PBEsol on HSE06 geometries predicts that the Pt_{Si}–C_{i} complex in diamond cubic elemental silicon (Fd-3m, no. 227) (charge -1, spin 1/2, about Cs symmetry, nucleus: Si with 4 Si at 2.33 to 2.37 Å, 3.29 Å from the atom with the most spin, mean of 2 alike) (remark: another electronic state than HSE06's; the isotropic part lacks core polarization) has an isotropic hyperfine interaction with the ²⁹Si nucleus of -8.34 MHz and an anisotropic HF interaction constant b for ²⁹Si (defined by A∥ = a + 2b) of -0.65 MHz.